Simulation summary

Crystal	Case	Method	Remark	Result
nitrogen substituting for oxygen near the interface of amorphous Al2O3 on amorphous InGa3Zn2O8	at a depth of 5.2 Å in amorphous Al2O3 from interface 1, 4-fold coordinated by Al	HISS	one site in one model; not converged with the cell's size; the same calculation in HSE06 missed its lab check	E(+1/0) − EV, with EV of amorphous InGa3Zn2O8 2.31 eV
nitrogen substituting for oxygen near the interface of amorphous HfO2 on amorphous InGa3Zn2O8	at a depth of 5.5 Å in amorphous HfO2 from interface 1, 4-fold coordinated by Hf	HISS	one site in one model; includes a wider rearrangement of the stack; the same calculation in HSE06 missed its lab check	E(+2/-1) − EV, with EV of amorphous InGa3Zn2O8 3.22 eV